Calculated properties

## GaRuSc2(110) surface in #225
RPBE results
remark: on (110), C next to Sc, H to Ru and Sc
RPBE activation energy for CH4 dissociation from the gas phase: 0.78 eV
CH4 dissociation TS energy (RPBE): 0.78 eV